Simulation summary

Formula & Symmetry & Theory & Electron density-of-states effective mass [m₀] & m*_DOS,h [m₀] & Smallest vertical gap to the next band up among states near the conduction band edge [eV] & Minimum directional electron effective mass [m₀] & Effective electron mass mn* in the direction of largest mass [m₀] & Splitting between the spin-up and spin-down conduction band minima [eV] \\
\hline
CaB2C6 & Amm2 & r²SCAN & 1.21 & 0.50 & 0.51 & 0.15 & 2.93 & 0.00 \\